Simulation summary

Calculations on a Cl atom (bonded to Cl) of intact adsorbed Cl2 on amorphous Al₂O₃ surface with F at an areal density of 7.2 atoms/nm² (surface coverage 0.90 nm⁻²) with r2SCAN+rVV10 (remark: one small patch, and a learned potential made the glass; the surface is metastable, as it has a lower form) yield a bond length d(Cl-Cl) of 2.01 Å and a vertical position with respect to the top non-H surface atom prior to adsorption of 0.8 Å.